Calculated properties

formula & space group & theory & remark & result \\
\hline
Si: silicon with 2 O and 1 H added, in charge state −1, structure 735f29 & - & our DFT code (PBEsol) & - & energy from the start -0.54 eV \\
crystal of silicon grown at 1200 °C with gallium impurities at a density of 10^17.1 cm⁻³ & - & VASP (PBEsol with hybrid band edges) & in holes, at the solubility limit & log10 of the doping limit per cm³ 20.04 \\
Cs5GdO4 & #82 & DFT (r2SCAN) & - & formation energy -1.73 eV/atom \\
Ca3ScGe4 & Pmm2 & DFT (r2SCAN) & - & largest atomic moment 0.21 μB; magnetisation 0.00 T; size of the spin polarisation at Fermi level 0.0 %; lead of parallel spins over the best other order -4.6 meV per magnetic atom \\
Rb3S4Ta & #114 & r²SCAN+rVV10 & - & computed band gap 3.02 eV \\
Cl4ErNa & #13 & r²SCAN+rVV10 & - & density 3.53 g/cm³; energy above competing phases -1 meV/atom \\
(B, P)-codoped Σ5(310) GB in Mo & - & our DFT code (PBE) & - & boundary energy -0.967 J/m²; embrittling potency 0.035 eV per solute; boundary expansion 0.625 Å \\
GaSe:Cd (N_Cd = 10^18.2 cm⁻³, T_growth = 900 °C, anion share = 1) & - & VASP (PBEsol) & - & log10 of the holes per cm³ 17.98; acceptor level 0.0635 eV; supersaturation -0.0584 eV \\